DFT results

Crystal  Symmetry  Method  Computed smallest valence-to-conduction band separation at the same k-point [eV]
tripotassium hexahydridoaluminate (K3AlH6)  P2_1/c  HSE06  4.09
Al2CuPN4  I-42m  HSE06  4.07